Computed values

formula & symmetry & case & theory & remark & result \\
\hline
CaY2Se4 & P2/m & P substituting for Se (5-fold site), 1 in 16 & r2SCAN+rVV10 & doubtful: it includes the strain energy of another functional's geometry & energy of substitution 2.77 eV \\
CsHS & I4/m, no. 87 & Sb at the S position (Sb$_{S}$), on 1 of 8 sublattice sites & r2SCAN & doubtful: the k-mesh, or the interpolation on it, may be too coarse & calculated widest band gap in the vicinity of the Fermi level 2.169 eV; calculated E$_{LUMO}$ − E$_{HOMO}$ 0.000 eV \\
SrCu & R-3m, no. 166 & (11-20) surface plane, thickness t = 4.3 Å & r2SCAN & - & work function Φ 2.75 eV \\
ScAuAg & P4/nmm, no. 129 & - & PBEsol & without LO-TO splitting & highest phonon wavenumber at q = 0 (without LO–TO splitting) 233 cm^-1 \\
Pd$_8$CuIn$_2$ & C2/m, no. 12 & (100) surface plane, thickness t = 6.7 Å & PBEsol & - & work function Φ 4.47 eV \\
PtNi$_2$Cu$_3$ & P3m1, no. 156 & (11-20) surface plane, thickness t = 7.8 Å & PBEsol & - & work function Φ 4.75 eV \\
Mn$_5$Rh & P-62m, no. 189 & (10-10) surface plane, thickness t = 15.1 Å & HISS & - & near-Fermi-level density of states (DOS, window half-width ≈ 0.2 eV) 0.488 states/eV per atom \\
Fe$_2$Pt$_2$PdNi & Cm, no. 8 & (010) surface plane, thickness t = 5.7 Å & PBEsol & - & γ$_{surf}$ 2.37 J m-2 \\
Au$_5$Ga$_2$Sn$_2$ & P-1, no. 2 & - & r2SCAN & - & atomic volume 20.1 Å^3/atom \\
RuIr & P-6m2, no. 187 & (11-20) surface plane, thickness t = 5.4 Å & HSE12s & - & calculated bandgap energy 0.00 eV \\
Ba$_2$ScSnO$_6$ & Fm-3m, no. 225 & In at the Sn position (In$_{Sn}$), on 1 of 4 sublattice sites & r2SCAN & - & lattice parameter a 8.338 Å; average distance from the impurity site to the 6 nearest atoms 2.122 Å; volume change per atom 0.763 % \\
Co3Pt & I4/mmm & - & PBEsol+DMFT & - & largest long-lived d-shell local moment in the paramagnetic state 1.113 μB; maximum instantaneous local moment of a d shell 1.739 μB \\
Mg$_5$Zn & P4/mmm, no. 123 & (110) surface plane, thickness t = 4.5 Å & rev-vdW-DF2 & - & work function Φ 3.90 eV \\
FrGaS$_2$ & C2/c, no. 15 & - & TASK & doubtful & electron effective mass m* 0.95 m0 \\
Zn2Si2As3Sb & C2 & Ge substituting for Sb, 1 in 4 & HSE06 & doubtful: it includes the strain energy of another functional's geometry & energy of substitution 1.05 eV \\
TiIr$_2$In & P4/mmm, no. 123 & - & MACE-MPA-0 (machine-learned potential) & - & compression modulus 186 GPa \\